Computed values

Q: What does r2SCAN give for Sr3Pt4Al4 (I-43m)?
A: The zz component of the Pt electric-field-gradient tensor in its principal axis system is -33.1 ×10²¹ V/m² and the EFG asymmetry parameter η at the Pt site is 0.00.

Task: estimate the r2SCAN result for SrIrZn3 (P4/nmm).
Answer: zz component of the Ir electric-field-gradient tensor in its principal axis system -11.4 ×10²¹ V/m² and EFG asymmetry parameter η at the Ir site 0.00